[PBEsol ΔSCF on r2SCAN+rVV10 geometries] bare Cu(111), surface Cu atom (bonded to H and 9 Cu, and to Si of the adsorbate; 0.1 Å above the adsorbate-free surface's top heavy atom) beside reacted SiH3(NiPr2) (split into C6H16NSi (on Cu) and H (on Cu)), coverage 1.14 per nm² (remark: its lab check passed, but had no case like this; other products may be lower): core-level Cu 2p3/2 binding energy (from the Fermi level, calibrated to one measured line) = 933.16 eV, core-level Cu 2p3/2 binding-energy shift (relative to the substrate's own line) = 0.35 eV